Simulation summary

- alpha-cristobalite SiO2 (101) surface carrying 4.9 × 10¹⁴ single silanols/cm², band of the O-H stretch of weakly hydrogen-bonded OH bonded to Si (2 modes per cell) at the reacting site before the step B-O-H* + HfCl4 → B-O-HfCl3* + HCl (earlier: BCl3 binds at O-H and loses Cl as HCl, then H2O replaces the grafted group's Cl with OH, releasing HCl (twice)), slab model with a cell area of 1.6 nm²: rev-vdW-DF2 mean length of the stretching bonds 0.977 Å